* hydroxylated rutile SnO2(110), with 4.7 terminal OH and 4.7 bridging OH per nm², etch step *Sn + *OH + HCl(g) + H2O(g) → *Sn-Cl + H2O(g) + H2O(g) (HCl turning OH into H2O, with H2O as the proton's relay), 1.29 nm² surface cell: HSE06-D3(BJ)//r2SCAN+rVV10 (remark: not checked against measurements; sensitive to the slab's thickness) E_coads (both molecules before reaction, negative when bound) -1.01 eV, E_rxn (non-interacting products minus non-interacting reactants) -0.49 eV, ΔE_rxn from isolated reactants to adsorbed products (before desorption) -1.52 eV, energy change on desorption of both gaseous product molecules 1.02 eV
* amorphous SiO2 with a surface OH density of 4.1 nm⁻², etch step (*O)SiF3 + HCl(g) + NH3(g) → *OH + NH3(g) + SiClF3(g) (HCl breaking the last Si-O back bond, with NH3 as the proton's relay; once the site has reacted with 2 HF), at the Si atom initially coordinated to three F at 1.56, 1.57 and 1.57 Å and one O at 1.60 Å, breaking the 1.60 Å bond, 1.45 nm² supercell: RPBE//r2SCAN+rVV10 (remark: not checked against measurements; a proton is already shared or passed in the adsorbed state; one patch of a glass that a learned potential made; one site of one small amorphous model; the surface is metastable, as it has a lower form) E_coads (both molecules before reaction, negative when bound) -0.76 eV
* β-Si3N4(0001) passivated by 6.0 NH2 and 6.0 NH per nm², etch step (*N)2(*NH)SiF + HF(g) + HF(g) → (*N)(*NH)SiF2 + *NH + HF(g) (HF breaking the Si-N back bond (to *N), with a second HF as the proton's relay), 1.50 nm² surface cell: rev-vdW-DF2//r2SCAN+rVV10 (remark: not checked against measurements; a proton is already shared or passed in the adsorbed state) E_coads of both molecules before reaction (negative if bound) -1.62 eV
* hydrogen-terminated 4H-SiC(0001) with one Si-H bond per top-layer Si atom, etch step (*C)Si(OH)3 + H2O(g) + H2O(g) → *CH + H2O(g) + Si(OH)4(g) (H2O breaking the last Si-C back bond, with a second H2O as the proton's relay; once the site has reacted with 2 H2O), 0.98 nm² surface cell: RPBE//r2SCAN+rVV10 (remark: not checked against measurements; on the hexagonally stacked one of this polytype's two terraces) E_coads (both molecules before reaction, negative when bound) -0.48 eV